Computed values

According to N12, Hf3MgN4 (I4/mmm, #139) has a volume of 10.9 A^3/atom.

At the DFT (LDA) level, Cu5AgP (P4/mmm, #123) shows an electronic density of states near the Fermi level (within about 0.2 eV) of 0.326 states/eV per atom.

According to DFT (PBEsol), B2 HfNi (Pm-3m, #221) has a bulk modulus B0 of 166 GPa.

At the TPSS level, Sn6Co5Au (P-3m1, #164) shows a net magnetization of 0.30 Bohr magnetons per atom.